Calculated properties

| Crystal | Symmetry | Method | Real dielectric function ε1(633 nm) | ε2 at 633 nm |
|---|---|---|---|---|
| Ca5Pd2Sb | I4/mcm, no. 140 | DFT (r2SCAN) | 0.25 | 9.9 |
| TiTe | P63/mmc | DFT (r2SCAN) | 4.3 | 8.3 |
| La5AsS5 | C2/m | r2SCAN+rVV10 | 4.1 | 0.79 |
| Er5Tl3 | I4/mcm, no. 140 | DFT (r2SCAN) | -4.7 | 12 |
| CuIn | Cmcm, no. 63 | DFT (r2SCAN) | -11 | 18 |
| Hf3ZrCo | Cmmm, no. 65 | DFT (r2SCAN) | 0.32 | 23 |
| TaRh6Ga5 | Cmmm | DFT (r2SCAN) | 8.8 | 17 |
| La2Ir4InSb3 | P-4m2, no. 115 | DFT (r2SCAN) | 5.2 | 14 |
| vanadium(IV) sulfide | R-3m, no. 166 | r2SCAN+rVV10 | 6.4 | 14 |
| Pt8Ge | I4/mmm, no. 139 | DFT (r2SCAN) | -11 | 26 |
| Sc2TiSnN | P4/mmm | DFT (r2SCAN) | 1.5 | 13 |
| UOBr | R-3m, no. 166 | r2SCAN+rVV10 | 3.4 | 4.6 |
| Ba2Pd5Ge4 | Cmce | DFT (r2SCAN) | -0.78 | 13 |
| Hf2RuGa3 | P6_3/mmc, no. 194 | DFT (r2SCAN) | 2.8 | 25 |
| Sc5MgAl4 | P4/mmm, no. 123 | DFT (r2SCAN) | -2.7 | 28 |
| Sc3Rh2Zn | P4/mmm, no. 123 | DFT (r2SCAN) | -4.1 | 13 |
| TiPd4Zn2Ga | P4/mmm, no. 123 | DFT (r2SCAN) | 4.6 | 23 |
| La2CF | R3m | DFT (r2SCAN) | 6.3 | 7.1 |
| Ca3CuIn3Ge2 | P-62m, no. 189 | DFT (r2SCAN) | 6.3 | 34 |
| Ca2CoAuN | P4/mmm | DFT (r2SCAN) | -0.13 | 13 |
| MgCuAuGa | F-43m, no. 216 | DFT (r2SCAN) | -0.09 | 30 |
| TmNiAl2 | Cmcm, no. 63 | DFT (r2SCAN) | -2.2 | 21 |
| Sc3CuGa5 | P-62m, no. 189 | DFT (r2SCAN) | 3.4 | 23 |
| Ca3Pt2Ga4 | C2/m, no. 12 | DFT (r2SCAN) | -4.8 | 14 |
| Hf2InB | P6_3/mmc, no. 194 | DFT (r2SCAN) | 2.6 | 11 |
| Y3NS2 | Immm, no. 71 | DFT (r2SCAN) | -2.7 | 3.0 |
| FeCoPt | P6_3/mmc, no. 194 | DFT (r2SCAN) | 0.68 | 37 |
| La2RhPt4Sn3 | P-4m2, no. 115 | DFT (r2SCAN) | -0.48 | 16 |
| Au2Al2Bi | I4/mmm, no. 139 | DFT (r2SCAN) | -20 | 22 |
| La4Pd2Cu5 | P2/m, no. 10 | DFT (r2SCAN) | -4.5 | 13 |
| Ca2CuSn2 | C2/m | DFT (r2SCAN) | 5.5 | 23 |
| Sr3PdSn3Bi2 | P-62m | r2SCAN+rVV10 | 1.7 | 14 |